crystal  space group  system  experiment  method  electronic density of states near the Fermi level (within about 0.2 eV) [states/eV per atom]  near-E$_F$ spin polarization [%]  largest single-site spin moment (m$_{max}$) [μB]
NiFe  P2/m  +2.25% shear strain between [100] and [010]  unstrained Fe0.5Ni0.5 (alloy, Fm-3m): ordered moment = 2.6 μB (for Fe, neutron diffraction and magnetometry)  vdW-DF-cx  0.823  -58.67  2.662